Pt2LuLa (No. 38) by HSE06 (remark: without LO-TO splitting) -> top zone-centre optical mode 135 cm-1
AlPtCa (No. 189) by HSE06 -> min. optical phonon freq. at Γ (imag. as negative) 72.68 cm-1